Calculated properties

1. trigonal MgBaLi2AsPO8 (No. 143): PBE0@PBE calculated width of the largest electronic gap close to EF 7.118 eV, calculated HOMO-LUMO gap 7.118 eV
2. trigonal Zn2MgO3 (No. 156), V_O^{0} center (site 5 of 6), 36-atom supercell, referenced to the pure elements: SevenNet-l3i5+D3(BJ) (machine-learned potential) ΔEf 4.58 eV